compound  symmetry  system  method  remark  gallium-69 hyperfine parameter along the principal axis of weakest coupling [MHz]  ⁶⁹Ga principal hyperfine coupling constant (second largest in magnitude) [MHz]  principal value of A(⁶⁹Ga) with the greatest magnitude [MHz]
beta-Ga2O3  C2/m  F on O's site next to a vacancy of Ga, charge +1, spin 3/2, on the Ga site with 4 O at a mean 1.84 Å and the O site with 3 Ga at a mean 1.91 Å, about Cs symmetry, nucleus: Ga with 6 O at 1.91 to 2.06 Å, 3.42 Å from the atom with the most spin, mean of 2 alike  HSE06  the ground state is unsure; the isotropic part lacks core polarization  -29.8  -31.2  -31.4